Calculated properties

hexagonal AuMn$_4$C$_2$As (#187) was studied in r2SCAN+rVV10 (remark: doubtful), where its density of states within about 0.2 eV of the Fermi level equals 0.360 states/eV per atom.
Within r2SCAN, TaMo2W3Al2 (C2) (-0.5% biaxial strain in the (001) plane) is found to have a density of states within about 0.2 eV of the Fermi level of 0.293 states/eV per atom, an energy relative to the unstrained cell of 1.490 meV/atom and a mean in-plane stress, positive in tension of -2.809 GPa.